Computed values

formula & symmetry & system & experimental value & theory & remark & result \\
\hline
AlAs & - & (110) facet, 6.1 Å film & bulk AlAs (zincblende, F-43m): smallest direct gap = 3.03 eV (300 K, excitonic gap, high impurity content, photoluminescence) & HSE06+D3(BJ) & - & computed minimum direct band gap 1.190 eV \\
1T-TiSe$_2$ & - & isolated sheet, 2 layers & - & PBE+D3(BJ) & - & near-Fermi-level density of states (DOS, window half-width ≈ 0.2 eV) 0.282 states/eV per atom \\
InGaN2 & I-42d & Pb substituting for Ga, 1 in 8 & - & r2SCAN & - & energy of substitution 3.6 eV \\
Pd2Si & P-62m & (10-10) surface, 16.7 Å film & - & PET-OMat-S (machine-learned potential) & - & surface energy 1.4 J m-2 \\
trigonal ordered WS$_{0.25}$Se$_{1.75}$ & No. 156 & neutral W vacancy defect (VW) (site 1 of 4), 36-atom cell, from the pure elements & - & PET-OMat-S (machine-learned potential) & doubtful: it includes the strain energy of another functional's geometry & formation energy 3.9 eV \\
monoclinic ordered Sn$_{0.5}$Ge$_{0.5}$Bi$_2$Te$_4$ & No. 8 & - & - & PET-OMAD-S+D3(BJ) (machine-learned potential) & without LO-TO splitting & highest optical phonon frequency at Γ 168 cm⁻¹ \\
trigonal ordered Ga$_{2.5}$Al$_{0.5}$N$_2$P & No. 156 & - & - & PET-MAD-S 1.6 (machine-learned potential) & - & elastic stiffness c44 66.44 GPa; Poisson's ratio from the Hill-averaged bulk and shear moduli 0.277; empirical Vickers hardness estimate 10.94 GPa \\
rhombohedral PtCoO$_2$ & No. 166 & (11-20) facet, 4.2 Å film & - & SevenNet-0 (machine-learned potential) & - & surface energy 0.7 J m-2 \\
β-BaZn$_2$P$_2$ & - & neutral P vacancy defect (VP), 25-atom cell, from the pure elements & - & PET-OMat-S (machine-learned potential) & - & formation energy 1.9 eV \\
wurtzite GeC & - & neutral interstitial H ($\mathrm{H_{i}}$), 48-atom cell & - & PBE & - & largest host-atom relaxation distance 0.449 Å \\
SrBi$_3$ & - & (111) surface slab, about 12 Å thick & - & PW91 & doubtful & near-Fermi-level density of states (DOS, window half-width ≈ 0.2 eV) 0.673 states/eV per atom \\
Mo3WSi8 & Immm & (010) surface, 7.9 Å film & - & PET-OMAD-S (machine-learned potential) & - & surface energy 2.4 J m-2 \\
monoclinic ordered Ge$_{1.5}$Si$_{1.5}$N$_4$ & No. 6 & neutral Ge vacancy defect (VGe) (site 2 of 3), 28-atom cell, from the pure elements & - & r2SCAN & - & formation energy 9.0 eV \\
hexagonal TiMo$_3$S$_8$ & No. 187 & neutral Mo vacancy defect (VMo) (site 1 of 2), 36-atom cell & - & LAK & - & near-Fermi-level density of states (DOS, window half-width ≈ 0.4 eV) 0.328 states/eV per atom \\
rhombohedral ordered In$_{0.5}$Ga$_{0.5}$Bi & No. 160 & Se-on-Bi substitution (SeBi) (next to 3 Ga and 1 In), 7.14% Se & - & LDA & - & a 4.558 Å; lattice constant c 22.32 Å; average of the 4 shortest interatomic distances from the doping site 2.670 Å; lattice volume change on a per-atom basis -0.905 % \\
SnSi5Ge5C & Cm & - & - & GFN1-xTB (tight binding) & - & energy relative to the composition-weighted average of SnSi$_5$Ge$_6$ and SnSi$_5$C$_6$ in their Cm forms 76.74 meV per atom \\